Calculated properties

When Gd2TiO5 (Pnma) is calculated with DFT (r2SCAN), the ρ is 6.60 g/cm3, the E$_{hull}$ (compound itself excluded from the hull) is -33 meV/atom and the cohesive energy (E$_{coh}$) is 7.03 eV atom⁻¹.